The reaction O-Si(OH)(OEt)2* + H2O → O-Si(OH)2(OEt)* + EtOH (co-reactant's ligand exchange; following O-H* + Si(OEt)4 → O-Si(OEt)3* + EtOH and then O-Si(OEt)3* + H2O → O-Si(OH)(OEt)2* + EtOH; the grafted Si is bonded to one O of the surface) on low-cristobalite SiO2(101) carrying 4.9 single (Q³) SiOH groups per 100 Å² (simulation box cross-sectional area: 1.63 nm2) was studied in r2SCAN+rVV10, where its slab HOMO energy vs. vacuum before reaction equals -7.20 eV, its lowest unoccupied energy level of the starting slab with respect to vacuum equals -1.26 eV and its transition-state shift in the cell's outward dipole with respect to the surface before the reaction step equals 0.13 e Å.
the reaction Rh(CH2CHCH2)(CO)2* → Rh(CH2CHCH)(CO)2* + H* on Si-terminated MnP-type RhSi(011) (axes b < a < c) precovered with 3.8 N(CH3)2 per nm² (slab area 1.58 × 10⁻¹⁴ cm² per cell) was studied in harmonic transition-state theory on optB88-vdW//rev-vdW-DF2 (remark: the same calculation in rev-vdW-DF2 missed its lab check on clean surfaces' barriers; may be too fast, as any rise to the separated fragments isn't counted), where its log10 of the rate constant of the forward reaction in s⁻¹ at 200 °C equals -4.2, its log10 of the rate constant of the forward reaction in s⁻¹ at 300 °C equals -1.0, its log10 of the rate constant of the forward reaction in s⁻¹ at 400 °C equals 1.2 and its log10 of the unblocked reaction probability per gas-surface encounter at 300 °C (no blocking by the layer) equals -3.5.
CoCp(CO)2 adsorbed on a free monolayer of MoS2, with one top S in 16 missing (adsorbed without dissociation, 0.72/nm²) was studied in r2SCAN+rVV10 (remark: at best metastable, as a reacted form is lower in r2SCAN+rVV10), where its adsorbate net charge from Bader analysis equals 0.03 e and its ΔE_vac on adsorption equals -0.38 eV.
The etch step *Ga + *SbH2 + HF(g) → *Ga-F + SbH3(g) (HF turning SbH2 into SbH3; once the site has reacted with 2 HF) on GaSb(110) at zero adsorbate coverage (periodic surface cell, 1.58 nm² in area) was studied in rev-vdW-DF2//r2SCAN+rVV10 (remark: not checked against measurements; a better way to the gas may need less; the reference surface relaxed to a lower form), where its product desorption energy equals 0.66 eV.
Within r2SCAN+rVV10, the ligand transfer F* + HI → I* + HF, which hands I to the added Zr atom (originally bonded to 6 F) on β-ZrF4(100) with one additional formula unit of ZrF4 (periodic surface cell, 1.54 nm² in area) is found to have a ZPE correction to the activation energy from the adsorbed state of -0.04 eV, a zero-point correction to the apparent activation barrier, measured from the separated reactants of 0.00 eV, a ZPE correction to the adsorption energy before reaction of 0.05 eV and a zero-point energy correction to the reaction energy, from separated reactants to separated products of 0.07 eV.
A large monolayer-high island on the (0001) surface of titanium (Ti) (space group P6_3/mmc) (unreconstructed, equilibrium island shape at 0 K from the close-packed steps, A and B in turn, and the open step along [1-100]) was studied in RPBE on rescaled PBEsol geometries (remark: the same calculation in r2SCAN+rVV10 missed its lab check), where its maximum-to-minimum width ratio of the island equals 1.15, its close-packed step share of the island perimeter, alternating A- and B-type steps equals 100 % and its relative contribution of open step edges parallel to [1-100] to the island's boundary length equals 0.0 %.
R3m InGaZnO4 with 11.1% of the Zn atoms replaced by Pb (1.4×10²¹ cm⁻³) (crystal with separate Ga and Zn layers, neutral dopants in a periodic supercell, undoped r2SCAN lattice parameters, without SOC) was studied in r2SCAN (remark: not checked against measurements), where its calculated centre of gravity of the impurity band in the band gap above the top of the valence band equals 1.26 eV, its calculated low-energy edge of the impurity band in the forbidden gap, measured from the VB top equals 0.88 eV, its calculated upper edge of the dopant-induced band in the gap with respect to the valence-band maximum equals 1.35 eV, its in-gap impurity band (IB) occupancy equals 100 %, its in-gap IB weight on Pb equals 27 % and its contribution of the atoms neighboring Pb to the in-gap impurity band equals 52 %.
Re_Pb in lead zirconium oxide (PbZrO3) (space group Pbam) (Wyckoff position 4h, coordinated by 8 O at 2.73 Å on average) was studied in G0W0@r2SCAN + r2SCAN relaxation energies (remark: spin-orbit coupling matters here, and is left out; less sure for a partly filled d or f shell; an unsure finite-size correction; the host's gap is unsure; not converged with the cell's size; not checked against measurements), where its charge-state transition level (5+/4+) referenced to the VBM equals 1.30 eV.
Within r2SCAN, P trapped at a vacancy of Rh in RhAl (space group Pm-3m) (P next to 8 Al and 6 Rh) is found to have a shortest P-Al interatomic distance of 2.60 Å, a shortest P-Rh interatomic distance of 3.01 Å and a distance from P to the nearest ideal Rh lattice site (vacant) of 0.00 Å.
gaseous InMe2(NEtMe) (name: (ethylmethylamido)dimethylindium) was studied in binary-encounter-Bethe (BEB) theory on G0W0 levels//ωB97X-D3(BJ) (remark: this method missed its lab check), where its peak electron-impact total ionization cross section (TICS) equals 23.2 Å².
Within rev-vdW-DF2, the reaction SiH2I2* → SiH2I* + I* on Si-terminated PtSi(011) (axes b < a < c) precovered with 4.4 PF3 per nm² (slab area 1.58 × 10⁻¹⁴ cm² per cell) (remark: not checked against measurements; the layer rearranges into a lower form than its reference; an adsorbed state may be short-lived; the surface itself rearranges; the layer rearranges into a higher form than its reference, and a lower one may exist; the layer has a lower arrangement that the search missed; the search may have missed a lower arrangement of the layer) is found to have an energy change of the surface reaction, each species adsorbed on its own of -0.57 eV.
The reaction Sb(CH3)3(g) → Sb(CH3)2* + CH3* (dissociative adsorption) at the two atoms of one dimer (bare Si and bare Si) on otherwise hydrogen-terminated Si(001)-2×1 surface (simulation box cross-sectional area: 2.36 nm2) was studied in transition-state theory on HSE06-D3(BJ)//r2SCAN+rVV10 with a ωB97M-V cluster correction (remark: r2SCAN+rVV10 missed its lab check on barriers), where its decadic logarithm of the rate of passage over the barrier (s⁻¹ per empty site) starting from gas at 1 Torr and 600 °C equals 1.6, its decadic logarithm of the rate of passage over the barrier (s⁻¹ per empty site) starting from gas at 1 Torr and 800 °C equals 1.6, its decadic logarithm of the rate of passage over the barrier (s⁻¹ per empty site) starting from gas at 1 Torr and 1000 °C equals 1.7, its log_10 k(400 °C) for barrier crossing by the adsorbed reactant (k in s⁻¹) equals 1.6, its log_10 k(600 °C) for barrier crossing by the adsorbed reactant (k in s⁻¹) equals 4.1 and its log_10 k(800 °C) for barrier crossing by the adsorbed reactant (k in s⁻¹) equals 5.6.
Within harmonic transition-state theory on optB88-vdW//rev-vdW-DF2, the reaction OC(O)CC(O)O* → OC(O)CCO* + O* on Ir(100) (remark: the same calculation in rev-vdW-DF2 missed its lab check on barriers; the saddle has no imaginary mode on a rigid slab) is found to have a log10 of the rate constant of the forward reaction in s⁻¹ at 200 °C of 6.3, a log10 of the rate constant of the forward reaction in s⁻¹ at 300 °C of 7.7, a log10 of the rate constant of the forward reaction in s⁻¹ at 400 °C of 8.6 and a log10 of the site-normalized backward rate constant in s⁻¹ at unit coverages, 300 °C of 9.5.
adsorbed H atom on CO-precovered Rh(211), CO precoverage 5.6 × 10¹⁴ cm⁻² (slab area 1.07 × 10⁻¹⁴ cm² per cell) was studied in optB88-vdW//rev-vdW-DF2 (remark: the same calculation in rev-vdW-DF2 missed its lab check on clean surfaces), where its formation energy w.r.t. H2 gas equals -0.39 eV and its change in adsorption energy relative to the clean surface (positive = weaker binding) equals 0.13 eV.
The band of the rock of CH2 bonded to C and Zn (one mode per cell) at the reacting site before the step ZnEt* → Zn* + Et* (earlier: ZnEt2 dissociates at its bond to Et) on uncovered (0001) face of ruthenium (computational cell 1.0 nm² in area) was studied in PBEsol (remark: not checked against measurements), where its out-of-plane IR intensity per cell equals 0.0 km/mol.
a shorted capacitor of wurtzite Al0.67Sc0.33N (0001) between Ti-ended TiN(111) electrodes (8 cation planes thick, ordered alloy with zigzag chains of the rarer cation, rock-salt TiN strained to fit the film, abrupt single-domain model, polarized from bottom to top, with one N moved from the film's outermost layer into the electrode at the bottom interface, one per 55 Å², neutral cell, planes counted from the interface that the polarization points away from) was studied in r2SCAN+rVV10 (remark: not checked against measurements; the electrode is strained by up to 5.6%), where its layer-resolved defect-induced band shift vs. E_F (cation layer 7) equals -0.02 eV and its layer-resolved defect-induced band shift vs. E_F (cation layer 8) equals 0.01 eV.